{"compound": "TaN", "space_group": "P-62m", "system": "helium interstitial (He_i), another low site, He next to 1 Ta and 3 N, 1.57 Å from the nearest ideal Ta site", "method": "DFT-r2SCAN", "minimum He-Ta distance [Å]": 1.71, "minimum He-N distance [Å]": 1.74}